Mo₃Si (Pm3̄n), one C atom captured by the Mo monovacancy, C coordinated by 1 Si and 5 Mo | PBEsol on rescaled r²SCAN geometries (remark: not checked against measurements) | interstitial C–vacancy binding energy without zero-point correction (positive = attractive) 2.44 eV | C–vacancy binding energy (relative to interstitial C, positive for attraction, with r2SCAN ZPE correction) 2.48 eV
RuO₂ (P4₂/mnm), one C atom captured by the Ru monovacancy, C adjacent to 3 O | PBEsol on rescaled r²SCAN geometries (remark: not checked against measurements; run without spin, though r2SCAN would give the crystal moments) | interstitial C–vacancy binding energy without zero-point correction (positive = attractive) 4.08 eV | C–vacancy binding energy (relative to interstitial C, positive for attraction, with r2SCAN ZPE correction) 4.08 eV
PtAl2 (Fm-3m), C trapped at a vacancy of Pt, C next to 8 Al | r²SCAN (remark: not checked against measurements; the lowest interstitial has a host atom off its site, which may take a high barrier to reach; in the undisturbed crystal it would dissolve less, bind to vacancies more strongly and perhaps move faster) | interstitial C–vacancy binding energy without zero-point correction (positive = attractive) 2.25 eV | E_bind(C_i–vacancy) incl. ZPE (attraction positive) 2.30 eV
Ti₂AlN (P6₃/mmc), one C atom captured by the Ti monovacancy, C coordinated by 3 Al and 3 Ti | r²SCAN (remark: not checked against measurements; the lowest interstitial has a host atom off its site, which may take a high barrier to reach; in the undisturbed crystal it would dissolve less, bind to vacancies more strongly and perhaps move faster; a site further from the vacancy may bind it more) | interstitial C–vacancy binding energy without zero-point correction (positive = attractive) -0.66 eV | E_bind(C_i–vacancy) incl. ZPE (attraction positive) -0.64 eV
Ta5N6 (P63/mcm), C trapped at a vacancy of Ta, the lowest of the inequivalent Ta sites, C next to 1 N, host N/Ta displaced off the lattice sites | r²SCAN+rVV10 on rescaled r²SCAN geometries (remark: not checked against measurements; the real crystal is probably full of vacancies, unlike this ideal one; a site further from the vacancy may bind it more) | interstitial C–vacancy binding energy without zero-point correction (positive = attractive) -0.24 eV | C–vacancy binding energy (relative to interstitial C, positive for attraction, with r2SCAN ZPE correction) -0.24 eV